When Sc₂B₃O (R-3m) is calculated with DFT-r2SCAN, the volume is 10.6 A^3/atom.

When GdYCu₂O₄ (P-3m1) is calculated with DFT-r2SCAN, the density ρ is 5.80 g/cm3, the energy above the convex hull of competing phases is 23 meV atom⁻¹ and the atomization energy per atom is 5.95 eV/atom.

When beta-ruthenium tetraphosphide (P-1) is calculated with DFT-r2SCAN, the enthalpy of formation is -0.53 eV/atom.

When Ba₃Bi₄O₁₂ (Im-3m) is calculated with DFT-r2SCAN, the bulk resistivity at room temperature is 48.0 uOhm cm.

When AuHgCd2 (I4/mmm) is calculated with DFT-r2SCAN, the magnetic moment per atom is 0.00 μB/atom.

When Ti₃Ru₂OsP₃ (Cm) is calculated with r²SCAN+rVV10, the density ρ is 8.56 g/cm3, the energy above the convex hull of competing phases is 10 meV atom⁻¹, the atomization energy per atom is 6.32 eV/atom and the DOS at the Fermi level is 0.47 per eV per atom.

We ran DFT-r2SCAN on Co₃GeSi₅ (Imm2) and found that its Ep,mid/Ep,max of the three principal plasma energies is 0.97, its solar absorptance αs (flat surface) is 43 %, its daylight transmittance at a film thickness of 10 nm is 53 %, its quasi-static Q_LSPR (−ε1/ε2) at 555 nm is 0.00, its reflectance (555 nm) is 28 % and its reflectance difference between polarizations at 555 nm is 1 points.

When TiSn₃O₅ (R3) is calculated with r²SCAN+rVV10, the K0 is 39 GPa.

We ran r²SCAN+rVV10 on MgGaAl₂ (P4/mmm) and found that its density ρ is 3.59 g/cm3, its energy above the convex hull of competing phases is 82 meV atom⁻¹, its atomization energy per atom is 3.09 eV/atom and its DOS at the Fermi level is 0.31 per eV per atom.

When α-krypton difluoride is calculated with r²SCAN+rVV10, the volume is 17.6 A^3/atom.

When Rb₆PdH₂ (C2/m) is calculated with r²SCAN+rVV10, from the Fermi surface, the average plasma frequency ωp is 2.06 eV.

When SrCa₃Cl₈ (Pm-3m) is calculated with DFT-r2SCAN, the volume is 25.9 A^3/atom.

When VB3 (R-3m) is calculated with isotropic Eliashberg theory in PBEsol, the isotropic Eliashberg Tc is 0.1 K.

We ran r²SCAN with the coupling to phonons on zirconium monogermanide (ZrGe) (Cmcm) (spin-orbit: if heavy) and found that its Sommerfeld coefficient γ (r2SCAN, SOC-corrected where applicable) is 1.66 mJ/(mol K²).

When CsCl-type CaPd (Pm-3m) (spin-orbit: if heavy) is calculated with DFT-r2SCAN, the r2SCAN square-wire resistivity ρ (w = 8 nm, T = 300 K, any SOC correction included) is 19.3 uOhm cm.

When the (111) surface of Ni2ZrAl (Fm-3m) (no spin) is calculated with DFT-r2SCAN, the γ_surf is 2.09 J/m2.

We ran DFT-HSE06 on NaLi₂In₃Se₃S₃ (P31m) and found that its minimum vertical separation between the two lowest conduction bands near the CBM (HSE06, up to 5 eV) is 0.50 eV and its limited electron density-of-states effective mass (HSE06) is 1.62 m0.

We ran DFT-HSE06 on Zn₂In₃VO₉ (Cm) and found that its calculated band gap is 3.47 eV.

When Ir₃Bi₂SeS (R3m) is calculated with DFT-r2SCAN, the density ρ is 12.89 g/cm3, the energy above the convex hull of competing phases is 243 meV atom⁻¹, the atomization energy per atom is 4.53 eV/atom and the DOS at the Fermi level is 0.24 per eV per atom.

We ran an optimally tuned hybrid on magnesium tetraphosphide (MgP₄) (P2₁/c) and found that its calculated band gap is 1.21 eV.

When BeGa2GeN4 (P-42m) (compare: mixture) is calculated with LDA against the same mixture relaxed again, the ΔE_LDA vs. competing-phase mixture is 31 meV atom⁻¹.

When a (110) slab of scandium niobate (ScNbO₄) (I4₁) is calculated with DFT-r2SCAN, the γ_surf is 0.73 J/m2.

We ran DFT-HSE06 on 15R-ZnS (R3m) (temperature: 500) and found that its c-axis κl at T = 500 K obtained by solving the BTE at the HSE06 level is 15.04 W m⁻¹ K⁻¹.

When ZnGa₂TiN₄ (I-42m) is calculated with DFT-HSE06, the magnetic moment per atom is 0.00 μB/atom.